non-crystalline Si3N4 with 4.3 surface NH2 and 4.3 surface NH per square nanometer, full inhibitor layer of 1-octanethiol (bound by OctSH + NH2* → C8H17S* + NH3), lateral cell area 1.16 nm², 3.4 molecules per square nanometre | r²SCAN+rVV10 (remark: one patch of a glass that a learned potential made; the slab has a lower form; this layer may not form) | mean S–Si bond distance between adsorbate and surface 2.15 Å | mean Bader charge of the largest adsorbed fragment of a molecule -0.71 e | Δμz of the cell relative to the uninhibited surface, with z along the outward normal and positive meaning positive end outward -0.41 e Å
α-cristobalite SiO2(101) surface with 4.9 NH2 groups per nm², inhibitor layer of butanethiol (bound by BuSH + NH2* → C4H9S* + NH3), lateral cell area 1.63 nm², 0.6 molecules per square nanometre | r²SCAN+rVV10 (remark: the slab has a lower form; this layer may not form) | mean S–Si bond distance between adsorbate and surface 2.13 Å | mean Bader charge of the largest adsorbed fragment of a molecule -0.72 e | Δμz of the cell relative to the uninhibited surface, with z along the outward normal and positive meaning positive end outward -0.21 e Å